Calculated properties

1. monoclinic TaInO4: GGA-PBEsol hole mass (harmonic mean over directions) 1.980 m_e, shear modulus (Hill average) 71.50 GPa, Young's modulus (Hill average) 189.6 GPa, Poisson's ratio (Hill average) 0.326, longitudinal speed of sound in a polycrystal 5.799 km/s
2. Sc3LaO6 (Imm2, No. 44), +1% biaxial strain in the (010) plane: r²SCAN hole mass (harmonic mean over directions) 1.151 m_e, energy relative to the unstrained cell 2.411 meV/atom, mean in-plane stress, positive in tension 3.311 GPa
3. Hf2SrBaO6 (Fm-3m, No. 225): r2SCAN+rVV10 (remark: doubtful) hole mass (harmonic mean over directions) 1.278 m_e
4. H3PO4 (Cm, No. 8), at 4 GPa: HSE06+D3 (remark: doubtful) hole mass (harmonic mean over directions) 2.607 m_e
5. Pb4MnSe2Te3 (I4mm): r²SCAN (remark: not the ground state; doubtful) hole mass (harmonic mean over directions) 0.343 m_e
6. Pd2TiZrSi2 (R3m, No. 160), +2.4% biaxial strain in the (11-20) plane: r2SCAN+rVV10 hole mass (harmonic mean over directions) 0.667 m_e, energy relative to the unstrained cell 15.84 meV/atom, mean in-plane stress, positive in tension 5.834 GPa
7. WMoTe4 (P-6m2, No. 187): r2SCAN+rVV10 (remark: doubtful) hole mass (harmonic mean over directions) 1.288 m_e
8. Rh3CoAs4P4 (P1, No. 1): GGA-PBEsol hole mass (harmonic mean over directions) 0.235 m_e